formula & system & method & d(H–In) at the defect (64-atom host supercell, 1 k-point) [angstrom] \\
\hline
InP (indium monophosphide) & H_i-V_P pair, charge +2, C3v symmetry & RPBE at r2SCAN's lattice & 1.850 \\